| compound | symmetry | system | method | on-site force constant of Co (softest direction) [eV/Å²] | on-site force constant of Co (intermediate direction) [eV/Å²] | on-site force constant of Co (stiffest direction) [eV/Å²] |
|---|---|---|---|---|---|---|
| ZnInGaO4 | R3m | Co on Zn's site, ordered model, neutral, 3 unpaired electrons | DFT (r2SCAN) | 10.9 | 11.9 | 11.9 |